Computed values

At the PBE level, ordered Ge₀.₉Si₀.₁ [R3m, #160] shows a lowest optical-branch frequency at the BZ center (negative for an imaginary mode) of 44.92 cm-1.
According to WC, ordered Na₀.₅Li₀.₅Te [P3m1, #156] has a V/N of 28.4 Å³/atom.
At the PBE level, B2 ScRu [Pm-3m, #221] shows a Debye temperature derived from elastic moduli of 358.1 K.
According to PBE+D3(BJ), VSSe [P3m1, #156] ((0001) biaxial strain, ε = +2%) has a D(E) averaged from about 0.4 eV below to about 0.4 eV above E_F of 0.476 states/eV per atom, a spin polarization near the Fermi level of -19.56 %, a largest on-site spin moment of 0.844 Bohr magnetons, a strain-induced change in total energy of 7.840 meV per atom and a direction-averaged in-plane stress σ_ip (positive for tension) of 3.629 GPa.